{"compound": "amorphous Ga-Zn-O with Ga:Zn = 1:2", "system": "Zn atom (bonded to 3 O and 1 H; to 3 O without the defect; 1.79 Å from the defect) at interstitial H (charge -1; as H on metal; nearest metals Zn at 1.7 Å, Zn at 1.8 Å, Zn at 1.9 Å, Zn at 2.6 Å and Zn at 3.3 Å)", "method": "DFT-r2SCAN", "remark": "such values missed their lab check; a learned potential made the glass; usually not the lowest form at this charge", "quadrupole coupling C_Q of ⁶⁷Zn [MHz]": 22.0, "field-gradient asymmetry η": 0.49}
{"compound": "amorphous 3:1:1 indium-gallium-zinc oxide", "system": "Zn atom (bonded to 4 O at 1.84 to 2.01 Å), defect-free, quenched sample 8", "method": "DFT-r2SCAN", "remark": "such values missed their lab check; a learned potential made the glass; the sign means little, as η is near 1", "quadrupole coupling C_Q of ⁶⁷Zn [MHz]": 20.4, "field-gradient asymmetry η": 0.90}
{"compound": "amorphous In-Zn-O with In:Zn = 1:1", "system": "Zn atom (bonded to 4 O; 3.70 Å from the defect) at interstitial H (charge +1; as a hydroxyl; nearest metals Zn at 2.3 Å, Zn at 2.3 Å, Zn at 2.6 Å, In at 2.6 Å and In at 2.8 Å)", "method": "DFT-r2SCAN", "remark": "such values missed their lab check; a learned potential made the glass", "quadrupole coupling C_Q of ⁶⁷Zn [MHz]": 19.3, "field-gradient asymmetry η": 0.45}
{"compound": "amorphous In-Ga-Zn oxide (In:Ga:Zn = 4:1:1)", "system": "Zn atom (bonded to 5 O at 1.99 to 2.23 Å), defect-free, quenched sample 5", "method": "DFT-r2SCAN", "remark": "such values missed their lab check; a learned potential made the glass; the sign means little, as η is near 1", "quadrupole coupling C_Q of ⁶⁷Zn [MHz]": 8.3, "field-gradient asymmetry η": 0.90}
{"compound": "amorphous 2:1:3 indium-gallium-zinc oxide", "system": "Zn atom (bonded to 4 O; 3.67 Å from the defect) at an O vacancy with one H 3.7 Å away (charge +1; as H on metal; the missing O was bonded to 3 In and 2 Zn; the metals nearest to the vacant site are Zn at 2.2 Å, In at 2.2 Å, In at 2.3 Å, In at 2.5 Å and Zn at 2.5 Å)", "method": "DFT-r2SCAN", "remark": "such values missed their lab check; a learned potential made the glass", "quadrupole coupling C_Q of ⁶⁷Zn [MHz]": 25.9, "field-gradient asymmetry η": 0.48}
{"compound": "amorphous Ga-Zn-O with Ga:Zn = 1:5", "system": "Zn atom (bonded to 4 O at 1.92 to 2.00 Å), defect-free, quenched sample 5", "method": "HSE06 on r²SCAN geometries", "remark": "such values missed their lab check; a learned potential made the glass", "quadrupole coupling C_Q of ⁶⁷Zn [MHz]": -12.7}
{"compound": "amorphous 5:1:6 indium-gallium-zinc oxide", "system": "Zn atom (bonded to 5 O; to 6 O without the defect; 2.96 Å from the defect) at an O vacancy with one H 3.3 Å away (charge -1; as H on metal; the missing O was bonded to 2 In and 2 Zn; the metals nearest to the vacant site are In at 1.6 Å, Zn at 1.8 Å, Zn at 2.0 Å, Zn at 2.3 Å and Zn at 3.6 Å)", "method": "DFT-r2SCAN", "remark": "such values missed their lab check; a learned potential made the glass; it may ionize in a larger cell; metals trap two of the electrons, and in HSE06 such forms are almost never as stable as charge +1", "quadrupole coupling C_Q of ⁶⁷Zn [MHz]": 23.8, "field-gradient asymmetry η": 0.43}
{"compound": "amorphous 10:1:1 indium-gallium-zinc oxide", "system": "Zn atom (bonded to 4 O; 2.91 Å from the defect) at interstitial H (charge -1; as a hydroxyl; nearest metals In at 2.7 Å, In at 2.8 Å, Zn at 2.9 Å, In at 3.2 Å and In at 3.3 Å)", "method": "HSE06 on r²SCAN geometries", "remark": "such values missed their lab check; a learned potential made the glass; it may ionize in a larger cell; metals trap two of the electrons, and in HSE06 such forms are almost never as stable as charge +1", "quadrupole coupling C_Q of ⁶⁷Zn [MHz]": 17.7}
{"compound": "amorphous In-Zn-O with In:Zn = 1:2", "system": "Zn atom (bonded to 4 O at 1.96 to 2.07 Å), defect-free, quenched sample 7", "method": "HSE06 on r²SCAN geometries", "remark": "such values missed their lab check; a learned potential made the glass", "quadrupole coupling C_Q of ⁶⁷Zn [MHz]": 43.1}
{"compound": "amorphous 2:1:2 indium-gallium-zinc oxide", "system": "Zn atom (bonded to 4 O at 1.91 to 2.00 Å), defect-free, quenched sample 7", "method": "DFT-r2SCAN", "remark": "such values missed their lab check; a learned potential made the glass", "quadrupole coupling C_Q of ⁶⁷Zn [MHz]": 10.2, "field-gradient asymmetry η": 0.65}
{"compound": "amorphous 4:2:3 indium-gallium-zinc oxide", "system": "Zn atom (bonded to 4 O; to 5 O without the defect; 2.73 Å from the defect) at an O vacancy (charge +2; the missing O was bonded to 1 In, 1 Ga and 1 Zn; nearest metals In at 2.3 Å, Zn at 2.7 Å, Zn at 2.7 Å, Ga at 3.2 Å and Ga at 3.4 Å)", "method": "LAK on r²SCAN geometries", "remark": "such values missed their lab check; a learned potential made the glass; includes a lasting rearrangement of the glass", "quadrupole coupling C_Q of ⁶⁷Zn [MHz]": 38.8}
{"compound": "amorphous 3:2:1 indium-gallium-zinc oxide", "system": "Zn atom (neighbours O at 1.87, 1.91 and 2.03 Å; nearest metal Zn at 3.13 Å; 2.4 Å from the defect) at interstitial H (charge +1; as a hydroxyl; nearest metals Zn at 2.4 Å, In at 2.6 Å, Zn at 2.8 Å, Ga at 3.2 Å and Ga at 3.4 Å)", "method": "DFT-r2SCAN", "remark": "such values missed their lab check; a learned potential made the glass", "quadrupole coupling C_Q of ⁶⁷Zn [MHz]": 46.9, "field-gradient asymmetry η": 0.66}
{"compound": "amorphous 1:1:2 indium-gallium-zinc oxide", "system": "Zn atom (bonded to 4 O; 3.19 Å from the defect) at interstitial H (charge -1; as H on metal; nearest metals Ga at 1.7 Å, In at 1.9 Å, Zn at 2.8 Å, Zn at 2.9 Å and Zn at 3.2 Å)", "method": "HSE06 on r²SCAN geometries", "remark": "such values missed their lab check; a learned potential made the glass; usually not the lowest form at this charge", "quadrupole coupling C_Q of ⁶⁷Zn [MHz]": -31.2}
{"compound": "amorphous In-Zn-O with In:Zn = 1:3", "system": "Zn atom (with a share of the trapped electrons; neighbours O at 2.01, 2.05, 2.06 and 2.29 Å; nearest metal Zn at 2.63 Å; 1.67 Å from the defect) at an O vacancy with one H 2.5 Å away (charge -1; as H on metal; the missing O was bonded to 1 In and 3 Zn; the metals nearest to the vacant site are Zn at 1.5 Å, Zn at 1.7 Å, In at 2.1 Å, Zn at 2.1 Å and Zn at 3.1 Å)", "method": "LAK on r²SCAN geometries", "remark": "such values missed their lab check; a learned potential made the glass; it may ionize in a larger cell; metals trap two of the electrons, and in HSE06 such forms are almost never as stable as charge +1", "quadrupole coupling C_Q of ⁶⁷Zn [MHz]": -21.4, "field-gradient asymmetry η": 0.57}
{"compound": "amorphous 1:3:6 indium-gallium-zinc oxide", "system": "Zn atom (bonded to 4 O; 1.72 Å from the defect) at an O vacancy (charge +2; the missing O was bonded to 1 Ga and 3 Zn; nearest metals Zn at 1.7 Å, Ga at 2.3 Å, Ga at 2.6 Å, Zn at 2.8 Å and Zn at 2.8 Å)", "method": "HSE06 on r²SCAN geometries", "remark": "such values missed their lab check; a learned potential made the glass; includes a lasting rearrangement of the glass", "quadrupole coupling C_Q of ⁶⁷Zn [MHz]": 38.4}
{"compound": "amorphous In-Zn oxide (In:Zn = 5:1)", "system": "Zn atom (bonded to 4 O at 1.92 to 2.08 Å), defect-free, quenched sample 7", "method": "HSE06 on r²SCAN geometries", "remark": "such values missed their lab check; a learned potential made the glass; the sign means little, as η is near 1", "quadrupole coupling C_Q of ⁶⁷Zn [MHz]": -29.0}